gas-phase reaction HfCpCl3 → HfCl3 + Cp / a collision-limit estimate on ωB97M-V//PBE0-D3(BJ) with Lindemann falloff (remark: not checked against measurements) / log₁₀ k_ub (s⁻¹), upper bound at T = 300 °C and p(N2) = 100 Pa -20.4
gas-phase reaction Zn(C2H5)2 → Zn(C2H5) + C2H5 / a collision-limit estimate on ωB97M(2)//PBE0-D3(BJ) with Lindemann falloff (remark: not checked against measurements) / log₁₀ k_ub (s⁻¹), upper bound at T = 300 °C and p(N2) = 100 Pa -6.3
gas-phase reaction RhO2 → RhO + O / a collision-limit estimate on CCSD(T)//PBE0-D3(BJ) with Lindemann falloff (remark: not checked against measurements; a large T1 diagnostic; the program warned about an electronic state) / log₁₀ k_ub (s⁻¹), upper bound at T = 300 °C and p(N2) = 100 Pa -30.8
gas-phase reaction Sc(Me-amd)3 → Sc(Me-amd)2(CH3) + CH3NCNCH3, Me-amd: N,N'-dimethylacetamidinate / transition-state theory on ωB97M-V//PBE0-D3(BJ) with Lindemann falloff (remark: this method missed its lab check on main-group rates; the saddle lies below the separated products; a bond opens before this saddle, over an unknown barrier) / log₁₀ k_ub (s⁻¹), upper bound at T = 300 °C and p(N2) = 100 Pa -8.6